Calculated properties

Q: What does r²SCAN+rVV10 give for Ge3Sb4 [P-3m1, trigonal]?
A: The volume is 27.5 Å^3/atom.